First-principles data

Cl occupying the oxygen site in underdense a-InGaZnO₄ (ρ = 4.75 g cm⁻³), O site with Ga–O = 1.80 Å and Zn–O = 1.91, 2.10 Å before defect formation / HISS (remark: a learned potential made the glass; not checked against measurements; one site in one model) / Fermi level, counted upwards from the conduction band minimum, at which the ion takes two electrons and parts into a neutral O vacancy and a distant ion (charge +1) -0.11 eV